## Ga4Al2N2P3As (P1)
r2SCAN results
mixing energy relative to Ga6N2P3As and Al6N2P3As in the Cm structure: 25.05 meV/atom